Relaxed structures from a DFT study of interstitial Zn at the Ga core of the perfect 60° dislocation in GaAs (F-43m)

They can include metastable forms and reference structures, such as a clean host or a free molecule. Learned potentials proposed many of the starting structures, and made any amorphous part.

The defect in the dipole's cell (As288Ga288Zn, charge -1, net moment 1 μB), relaxed in r2SCAN:
577
Lattice="18.9511 -19.7375 -0.8986 22.6495 19.7375 0.508 0 0 16.0337" pbc="T T T"
As 24.759 -0.442 -0.194
Ga 26.976 0.472 -0.187
As 22.999 -3.714 0.022
Ga 18.326 -2.881 0.004
Ga 25.303 -2.87 0.034
Ga 23.169 -6.174 0.147
As 16.091 -3.757 0.088
As 20.652 -16.855 0.202
Ga 23.028 -16.021 0.202
As 23.189 -13.554 0.234
As 25.604 -10.267 0.234
Ga 20.919 -9.454 0.222
As 20.863 -6.995 0.165
As 27.955 -6.905 0.216
Ga 16.257 -6.199 0.223
As 30.344 -3.398 0.211
Ga 16.117 -16.038 0.252
As 16.27 -13.584 0.317
Ga 25.552 -12.758 0.252
Ga 18.572 -12.742 0.259
As 18.615 -10.287 0.264
Ga 27.951 -9.425 0.275
Ga 30.298 -5.962 0.284
Ga 14.056 -9.49 0.38
As 14.002 -7.066 0.386
Ga 11.641 -3.022 0.414
As 11.136 -0.647 0.387
As 11.773 -10.302 0.504
Ga 32.92 -2.703 0.468
Ga 9.468 -6.374 0.616
As 33.588 -0.297 0.629
Ga 35.971 0.43 0.643
As 7.156 -7.054 0.72
As 9.467 -3.99 0.741
As 40.455 -0.437 0.651
As 36.46 2.861 0.817
Ga 5.17 -2.855 0.871
Ga 34.426 7.026 0.95
Ga 1.217 0.445 1.039
Ga 32.099 3.936 1.003
As 32.114 6.333 1.048
As 5.715 -0.439 1.068
Ga 8.139 0.332 1.066
As 8.822 2.747 1.138
As 29.857 3.115 1.212
Ga 27.555 7.068 1.242
Ga 29.806 10.275 1.16
Ga 11.354 3.455 1.269
As 11.311 6.008 1.254
Ga 13.647 6.931 1.332
As 13.652 9.454 1.279
As 27.514 9.491 1.257
Ga 15.998 10.277 1.348
As 16.061 12.765 1.346
Ga 25.328 13.591 1.337
Ga 25.435 3.738 1.435
As 18.399 6.153 1.415
As 25.303 6.186 1.364
Ga 20.706 6.982 1.413
As 20.664 9.444 1.378
Ga 22.97 10.28 1.352
As 23.024 12.738 1.375
Ga 18.423 13.559 1.389
As 18.627 16.022 1.444
As 25.503 16.043 1.413
As 16.246 2.837 1.472
As 23.196 2.861 1.529
Ga 18.549 3.687 1.506
Ga 21.002 16.866 1.454
As 14.438 -0.544 1.551
Ga 16.665 0.387 1.679
Ga 30.266 0.743 1.727
As 21.336 -0.442 1.775
Ga 23.589 0.42 1.777
As 28.156 -0.351 1.895
As 19.507 -3.719 2.031
Ga 21.782 -2.883 1.998
As 26.584 -3.66 2.08
Ga 14.925 -2.931 2.074
Ga 28.916 -2.734 2.134
As 17.2 -16.882 2.243
Ga 19.535 -16.022 2.212
Ga 22.034 -12.733 2.238
As 22.085 -10.269 2.228
Ga 24.415 -9.452 2.228
As 17.41 -7.018 2.227
As 24.376 -6.979 2.167
Ga 19.687 -6.174 2.162
Ga 26.701 -6.133 2.196
As 19.705 -13.564 2.256
Ga 15.165 -12.741 2.335
As 29.114 -10.309 2.298
Ga 17.471 -9.465 2.273
As 31.472 -6.874 2.314
As 15.188 -10.305 2.369
Ga 12.862 -6.271 2.408
Ga 33.852 -6.11 2.443
As 12.744 -3.857 2.397
Ga 10.629 -9.53 2.532
As 34.02 -3.627 2.488
As 10.606 -7.13 2.592
Ga 36.458 -2.858 2.553
Ga 6.07 -6.209 2.749
As 37 -0.433 2.656
Ga 39.372 0.42 2.66
Ga 32.503 0.685 2.653
As 6.158 -3.777 2.849
Ga 8.46 -3.095 2.788
Ga 35.431 3.764 2.841
As 35.524 6.192 2.93
As 2.286 -0.413 3.037
As 33.145 3.04 2.96
As 9.051 -0.728 3.092
Ga 4.66 0.439 3.07
As 5.208 2.868 3.103
Ga 7.654 3.626 3.136
Ga 30.98 7.098 3.081
As 30.956 9.505 3.139
Ga 28.737 3.905 3.223
As 7.758 6.118 3.162
As 28.695 6.315 3.24
Ga 10.136 6.899 3.237
As 12.664 2.708 3.313
As 24.107 9.455 3.349
Ga 12.483 10.332 3.263
Ga 26.389 10.304 3.278
As 26.421 12.741 3.323
Ga 13.143 0.236 3.434
Ga 14.983 3.64 3.432
As 14.873 6.127 3.361
As 21.875 6.16 3.424
Ga 17.201 6.969 3.404
Ga 24.156 7.005 3.372
As 17.175 9.446 3.362
Ga 19.505 10.265 3.381
As 19.569 12.73 3.391
Ga 21.898 13.565 3.388
As 22.101 16.023 3.449
Ga 24.435 16.893 3.431
As 19.757 2.859 3.539
As 26.569 2.92 3.462
Ga 22.033 3.704 3.518
As 17.883 -0.446 3.733
Ga 20.14 0.411 3.737
As 24.771 -0.43 3.835
Ga 26.984 0.506 3.824
As 23.002 -3.709 4.033
Ga 18.326 -2.881 4.014
Ga 25.306 -2.862 4.042
As 16.091 -3.757 4.097
As 20.647 -16.856 4.208
Ga 23.026 -16.022 4.209
As 23.187 -13.555 4.241
As 25.602 -10.27 4.242
Ga 20.918 -9.453 4.23
As 20.863 -6.993 4.174
As 27.951 -6.912 4.222
Ga 16.258 -6.198 4.231
Ga 23.169 -6.171 4.156
As 30.326 -3.42 4.2
Ga 16.112 -16.041 4.259
As 16.267 -13.586 4.325
Ga 25.55 -12.76 4.261
Ga 18.57 -12.743 4.267
As 18.614 -10.288 4.272
Ga 27.948 -9.429 4.284
Ga 30.293 -5.971 4.286
Ga 14.059 -9.487 4.388
As 14.003 -7.064 4.395
Ga 11.642 -3.022 4.423
As 11.137 -0.647 4.397
As 11.777 -10.297 4.512
Ga 32.877 -2.722 4.481
Ga 9.469 -6.373 4.624
As 33.494 -0.303 4.646
As 7.157 -7.053 4.728
As 9.468 -3.99 4.75
As 40.448 -0.437 4.653
Ga 35.906 0.437 4.654
As 36.453 2.862 4.824
Ga 5.172 -2.855 4.878
Ga 1.213 0.444 5.044
Ga 32.125 3.95 5
Ga 34.431 7.032 4.957
As 5.719 -0.439 5.075
Ga 8.141 0.332 5.073
As 8.823 2.747 5.146
As 32.121 6.344 5.059
As 29.878 3.136 5.202
Ga 29.808 10.275 5.167
Ga 11.354 3.456 5.277
As 11.311 6.008 5.262
Ga 13.646 6.93 5.34
Ga 27.552 7.08 5.263
As 13.652 9.452 5.287
As 27.513 9.5 5.271
Ga 25.328 13.591 5.342
As 18.399 6.154 5.424
As 25.302 6.191 5.378
Ga 20.706 6.982 5.422
As 20.664 9.444 5.386
Ga 15.998 10.277 5.355
Ga 22.969 10.281 5.36
As 23.025 12.738 5.382
As 16.061 12.764 5.352
Ga 18.422 13.558 5.397
As 25.505 16.043 5.419
As 16.246 2.837 5.482
As 23.2 2.864 5.543
Ga 18.549 3.688 5.516
Ga 25.44 3.745 5.462
As 18.626 16.021 5.451
Ga 21 16.865 5.462
As 14.439 -0.542 5.562
Ga 16.667 0.388 5.691
As 21.334 -0.441 5.787
As 28.258 -0.347 5.839
Ga 23.585 0.423 5.791
As 19.508 -3.718 6.04
Ga 21.783 -2.88 6.008
As 26.596 -3.648 6.087
Ga 14.926 -2.93 6.083
Ga 28.945 -2.755 6.142
Ga 30.26 0.913 6.058
Ga 19.534 -16.021 6.219
Ga 22.034 -12.732 6.246
As 22.087 -10.266 6.237
Ga 24.417 -9.448 6.236
As 17.411 -7.016 6.236
As 24.382 -6.973 6.175
Ga 19.688 -6.172 6.17
Ga 26.709 -6.126 6.203
As 17.199 -16.881 6.25
As 19.705 -13.563 6.264
Ga 15.171 -12.734 6.345
As 29.113 -10.312 6.307
Ga 17.474 -9.462 6.281
As 31.468 -6.878 6.319
As 15.192 -10.299 6.377
Ga 12.864 -6.268 6.417
Ga 33.849 -6.118 6.45
As 12.745 -3.855 6.406
Ga 10.632 -9.526 6.541
As 34.014 -3.637 6.489
As 10.608 -7.127 6.601
Ga 36.451 -2.861 6.557
As 36.985 -0.432 6.647
Ga 39.365 0.421 6.657
Ga 32.571 0.716 6.714
Ga 6.071 -6.207 6.756
Ga 8.46 -3.094 6.796
As 6.158 -3.775 6.857
Ga 35.451 3.78 6.851
As 35.532 6.205 6.94
As 2.289 -0.414 7.039
As 33.166 3.074 6.974
As 9.05 -0.727 7.101
Ga 4.661 0.439 7.076
As 5.208 2.868 7.109
Ga 7.653 3.624 7.144
Ga 30.986 7.107 7.092
As 30.959 9.512 7.148
As 7.757 6.117 7.17
As 28.705 6.315 7.248
Ga 10.135 6.897 7.245
As 12.663 2.709 7.322
Ga 28.782 3.904 7.258
Ga 12.482 10.33 7.27
Ga 26.386 10.314 7.287
As 26.42 12.749 7.332
Ga 13.141 0.237 7.442
Ga 14.982 3.641 7.441
As 14.872 6.128 7.37
As 21.874 6.162 7.433
Ga 17.201 6.969 7.412
Ga 24.154 7.011 7.382
As 17.175 9.446 7.369
As 24.106 9.46 7.359
Ga 19.505 10.264 7.388
As 19.57 12.729 7.398
Ga 21.9 13.564 7.396
Ga 24.437 16.891 7.438
As 19.759 2.861 7.549
As 26.606 2.911 7.463
Ga 22.035 3.705 7.529
As 22.103 16.022 7.454
As 17.888 -0.443 7.746
As 24.814 -0.424 7.822
Ga 20.147 0.414 7.751
Ga 27.048 0.488 7.81
As 23.008 -3.705 8.04
Ga 18.329 -2.878 8.023
As 16.094 -3.754 8.106
Ga 25.314 -2.861 8.051
As 20.65 -16.856 8.214
Ga 23.027 -16.022 8.217
As 23.187 -13.555 8.249
Ga 20.92 -9.451 8.239
As 20.866 -6.99 8.182
As 27.951 -6.913 8.231
Ga 16.261 -6.194 8.24
Ga 23.172 -6.168 8.163
As 30.327 -3.429 8.218
Ga 16.12 -16.038 8.27
As 16.271 -13.582 8.334
Ga 25.551 -12.76 8.268
Ga 18.574 -12.741 8.276
As 18.617 -10.285 8.28
As 25.602 -10.27 8.25
Ga 27.948 -9.43 8.291
Ga 30.294 -5.978 8.294
Ga 14.063 -9.483 8.397
As 14.006 -7.06 8.404
Ga 11.642 -3.02 8.431
As 11.135 -0.646 8.405
As 11.78 -10.291 8.521
Ga 32.874 -2.744 8.485
Ga 9.47 -6.371 8.633
As 40.457 -0.438 8.644
As 7.157 -7.049 8.736
As 33.529 -0.332 8.665
Ga 35.94 0.44 8.666
As 9.468 -3.988 8.758
As 36.46 2.868 8.836
Ga 5.172 -2.855 8.887
Ga 1.218 0.444 9.044
Ga 32.115 3.96 9.01
Ga 34.435 7.039 8.967
As 5.716 -0.439 9.084
Ga 8.138 0.332 9.082
As 32.126 6.353 9.07
As 8.822 2.747 9.155
As 29.917 3.062 9.209
Ga 29.808 10.28 9.174
Ga 11.353 3.456 9.286
As 11.31 6.008 9.271
Ga 13.646 6.931 9.349
Ga 27.552 7.09 9.261
As 13.651 9.453 9.296
As 27.512 9.508 9.275
As 18.397 6.155 9.432
As 25.307 6.191 9.379
Ga 20.705 6.984 9.43
As 20.664 9.445 9.395
Ga 15.998 10.274 9.363
Ga 22.969 10.282 9.37
As 23.025 12.739 9.392
As 16.062 12.76 9.359
Ga 18.423 13.556 9.403
Ga 25.328 13.592 9.353
As 25.505 16.044 9.429
As 16.244 2.839 9.49
As 23.214 2.865 9.548
Ga 18.547 3.689 9.523
Ga 25.456 3.743 9.454
As 18.629 16.019 9.451
Ga 21.004 16.865 9.466
As 14.437 -0.542 9.569
Ga 16.663 0.389 9.698
As 21.366 -0.434 9.793
As 28.288 -0.361 9.831
Ga 23.629 0.426 9.791
As 19.515 -3.712 10.049
Ga 21.792 -2.876 10.016
As 26.591 -3.664 10.096
Ga 14.926 -2.929 10.091
Ga 28.926 -2.749 10.148
Zn 30.287 0.839 10.1
Ga 19.541 -16.02 10.228
As 22.086 -10.267 10.245
Ga 24.415 -9.451 10.244
As 17.416 -7.011 10.244
As 24.378 -6.978 10.183
Ga 19.693 -6.167 10.179
Ga 26.703 -6.134 10.212
As 17.209 -16.879 10.259
As 19.708 -13.562 10.273
Ga 22.036 -12.732 10.255
As 29.113 -10.309 10.316
Ga 17.479 -9.457 10.29
As 31.47 -6.875 10.33
Ga 15.179 -12.727 10.354
As 15.196 -10.293 10.386
Ga 12.865 -6.267 10.426
As 12.745 -3.854 10.415
Ga 10.634 -9.522 10.549
Ga 33.853 -6.123 10.458
As 34.027 -3.644 10.489
As 10.609 -7.123 10.61
Ga 36.467 -2.864 10.562
As 37.04 -0.441 10.638
Ga 39.401 0.421 10.657
Ga 32.633 0.731 10.717
Ga 6.07 -6.208 10.766
Ga 8.459 -3.095 10.805
As 6.157 -3.776 10.867
Ga 35.466 3.792 10.865
As 35.539 6.215 10.95
As 2.285 -0.412 11.047
As 33.179 3.097 10.98
As 9.048 -0.727 11.11
Ga 4.658 0.439 11.084
As 5.207 2.868 11.118
Ga 30.982 7.12 11.093
Ga 7.653 3.625 11.153
Ga 28.812 3.932 11.204
As 7.757 6.118 11.179
As 28.702 6.335 11.246
As 30.96 9.522 11.156
As 12.662 2.708 11.33
Ga 10.135 6.899 11.254
Ga 12.482 10.332 11.28
Ga 26.387 10.309 11.298
As 26.42 12.746 11.342
Ga 14.981 3.641 11.45
As 14.871 6.128 11.378
As 21.875 6.161 11.439
Ga 17.2 6.969 11.422
Ga 24.157 7.005 11.387
As 17.174 9.446 11.379
As 24.107 9.456 11.367
Ga 19.504 10.265 11.397
As 19.569 12.73 11.406
Ga 21.898 13.566 11.405
Ga 24.436 16.894 11.447
Ga 13.14 0.237 11.451
As 26.627 2.941 11.462
Ga 22.035 3.704 11.529
As 22.102 16.024 11.462
As 19.758 2.861 11.552
As 17.888 -0.444 11.747
Ga 20.146 0.413 11.747
Ga 27.06 0.519 11.738
As 24.836 -0.417 11.855
As 23.015 -3.699 12.05
Ga 18.328 -2.879 12.029
As 16.093 -3.755 12.113
Ga 25.324 -2.858 12.059
As 20.652 -16.855 12.225
Ga 23.028 -16.021 12.226
Ga 20.923 -9.448 12.248
As 20.869 -6.987 12.191
As 27.955 -6.908 12.239
Ga 16.259 -6.196 12.248
Ga 23.176 -6.164 12.172
As 30.336 -3.407 12.221
Ga 16.134 -16.03 12.281
As 16.277 -13.578 12.343
As 23.189 -13.554 12.258
Ga 25.552 -12.759 12.278
Ga 18.579 -12.737 12.286
As 18.62 -10.282 12.289
As 25.604 -10.268 12.259
Ga 27.95 -9.426 12.301
Ga 30.297 -5.964 12.305
Ga 14.06 -9.485 12.406
As 14.005 -7.062 12.412
Ga 11.641 -3.021 12.44
As 11.134 -0.646 12.413
As 11.777 -10.295 12.53
Ga 32.903 -2.742 12.487
Ga 9.469 -6.372 12.642
As 33.687 -0.35 12.614
As 7.156 -7.051 12.746
As 40.459 -0.436 12.662
Ga 36.046 0.444 12.663
Ga 30.483 0.708 12.727
As 9.467 -3.989 12.767
As 36.479 2.877 12.845
Ga 5.17 -2.855 12.896
Ga 32.103 3.971 13.003
Ga 34.431 7.034 12.976
As 5.713 -0.438 13.093
Ga 8.136 0.332 13.091
Ga 1.219 0.445 13.058
As 32.115 6.36 13.075
As 8.821 2.747 13.163
As 29.88 3.091 13.206
Ga 29.807 10.277 13.185
Ga 11.353 3.456 13.295
As 11.311 6.008 13.28
Ga 27.553 7.078 13.271
As 13.651 9.454 13.306
As 27.513 9.499 13.287
As 18.398 6.154 13.44
As 25.305 6.183 13.388
Ga 13.646 6.932 13.358
Ga 20.706 6.983 13.437
As 20.664 9.445 13.403
Ga 15.998 10.275 13.374
Ga 22.969 10.281 13.377
As 23.024 12.739 13.4
As 16.061 12.761 13.371
Ga 18.423 13.557 13.413
Ga 25.327 13.592 13.362
As 25.503 16.044 13.438
As 16.245 2.837 13.497
Ga 18.548 3.688 13.53
Ga 25.45 3.733 13.456
As 18.632 16.02 13.462
Ga 21.006 16.867 13.476
As 14.439 -0.543 13.576
As 23.205 2.866 13.55
Ga 16.667 0.387 13.703
As 21.341 -0.441 13.792
Ga 23.593 0.426 13.79
As 28.325 -0.32 13.927
Ga 21.785 -2.881 14.021
As 19.509 -3.718 14.056
As 26.604 -3.64 14.109
Ga 14.925 -2.931 14.099
Ga 19.543 -16.019 14.239
As 24.386 -6.969 14.192
Ga 19.689 -6.172 14.187
Ga 26.714 -6.12 14.22
Ga 28.953 -2.748 14.172
As 17.212 -16.879 14.272
As 19.71 -13.561 14.282
Ga 22.038 -12.729 14.263
As 22.09 -10.264 14.254
As 29.114 -10.308 14.324
Ga 17.473 -9.464 14.298
Ga 24.42 -9.445 14.252
As 17.411 -7.017 14.252
As 31.47 -6.869 14.34
Ga 15.169 -12.738 14.362
As 15.19 -10.302 14.394
Ga 12.862 -6.271 14.434
As 12.744 -3.857 14.423
Ga 33.853 -6.116 14.469
As 34.029 -3.635 14.507
Ga 10.628 -9.53 14.558
As 10.606 -7.13 14.618
Ga 36.47 -2.86 14.572
Ga 32.734 0.7 14.585
As 37.047 -0.44 14.675
Ga 39.403 0.42 14.681
Ga 6.069 -6.208 14.775
Ga 8.458 -3.095 14.813
As 6.157 -3.776 14.875
Ga 35.443 3.77 14.87
As 33.14 3.075 14.972
As 35.527 6.197 14.956
As 9.049 -0.727 15.117
As 2.283 -0.412 15.061
Ga 4.657 0.439 15.096
As 5.207 2.868 15.128
Ga 30.973 7.102 15.108
Ga 7.653 3.625 15.162
Ga 28.762 3.87 15.242
As 7.758 6.118 15.188
As 30.954 9.507 15.166
Ga 30.351 0.382 15.305
As 12.663 2.708 15.338
As 28.698 6.29 15.251
Ga 10.136 6.899 15.263
Ga 12.482 10.336 15.289
Ga 26.387 10.309 15.306
As 26.42 12.745 15.35
As 14.872 6.127 15.386
As 21.875 6.161 15.448
Ga 17.201 6.969 15.43
Ga 24.156 7.004 15.394
As 17.175 9.446 15.388
As 24.107 9.455 15.374
Ga 19.505 10.265 15.406
As 19.569 12.73 15.416
Ga 21.898 13.566 15.413
Ga 13.141 0.236 15.458
As 26.581 2.899 15.477
Ga 14.982 3.64 15.457
Ga 22.033 3.704 15.538
As 22.1 16.024 15.474
Ga 24.435 16.893 15.457
As 19.757 2.859 15.56
As 17.886 -0.446 15.757
Ga 20.145 0.411 15.757
